DFT (PBEsol) gives Si3CSn2 [#44] a volume of 20.1 Å³/atom. SevenNet-l3i5+D3(BJ) (machine-learned potential) gives CdInAlO4 [#160] a bulk modulus of 157 GPa. DFT (PBEsol) gives Fe2Co6PdPtNi6 [I-42m] a density of 10.46 g/cm³, a mean distance to the nearest neighbour of 2.465 Å, a lattice constant a of 5.015 Å, a lattice constant c of 14.12 Å, a mean distance from Pt to its 12 nearest neighbours of 2.535 Å and a mean distance from Pd to its 12 nearest neighbours of 2.537 Å. r2SCAN meta-GGA predicts that the point defect V_S^× (site 1 of 3) in 9R-zinc sulfide (S-rich case, periodic cell with 24 atoms) (remark: doubtful: it includes the strain energy of another functional's geometry) has a formation energy of 4.28 eV. PET-MAD-S 1.6 (machine-learned potential) predicts that Ca3MgF8 [#221] has a formation energy of -4.09 eV/atom. SevenNet-l3i5+D3(BJ) (machine-learned potential) gives Bi2Sb2Se3Te3 [Cm] a lowest optical phonon at the zone centre (negative if imaginary) of 35.37 cm⁻¹. PET-MAD-S 1.6 (machine-learned potential) gives the point defect Ga_Al^× (site 3 of 5) in GaAl5P3As3 [#156] (48-atom supercell, referenced to the pure elements) a formation energy of 0.36 eV. DFT-LDA gives a sheet of GeBiSbTe4 [R3m] (2 layers) a cleavage energy of 0.46 J/m2. r²SCAN+D3(BJ) gives InTeI [P21/c] a hole mass (harmonic mean over directions) of 0.559 m_e. r²SCAN+D3(BJ) gives a 2D sheet of Janus SnSSe [#156] (4 ML) (remark: doubtful) an ionization potential of 5.82 eV. DFT (PBE) predicts that the InGa2AlAs4(11-20) surface [#160] (4.1 Å thick film) has an electron affinity of 3.61 eV. revTPSS predicts that Ti2HfCN2 [#156] has a density of states within about 0.4 eV of the Fermi level of 0.353 states/eV per atom.